1. tetragonal NiCo3Ru3 (I4mm), -3% isotropic strain within the (001) plane: r2SCAN density of states within about 0.2 eV of the Fermi level 1.016 states/eV per atom, spin polarisation near the Fermi level -12.45 %, largest spin moment on one atom 2.033 μB